Computed values

WC predicts that WTa₂N₃ (space group #155) (remark: doubtful: it includes the strain energy of another functional's geometry) has a formation energy referenced to the P-6m2 phases of WN and TaN of -12.83 meV/atom.